Simulation summary

NaCuRhCl6 (C2/c) was studied in r²SCAN+U, where its mean atomic volume equals 22.4 Å3/atom.